| Crystal | System | Theory | Remark | Result |
|---|---|---|---|---|
| gaseous Mo(OMe)4 | name: tetramethoxomolybdenum | ωB97X-D3(BJ) | a ground state's spin is unsure | Hirshfeld atomic charge of Mo 0.72 e; net Hirshfeld charge per methoxo group -0.18 e |
| gaseous MoBr5 | name: molybdenum pentabromide | ωB97X-D3(BJ) | - | Hirshfeld atomic charge of Mo 0.52 e; least positive Hirshfeld charge at a single Br center -0.13 e; maximum Hirshfeld atomic charge q_max(Br) 0.01 e; Hirshfeld spin population ρ_spin(Mo) 0.85; minimum Br atomic spin population (Hirshfeld) -0.01; maximum Hirshfeld spin population ρs(Br) 0.04 |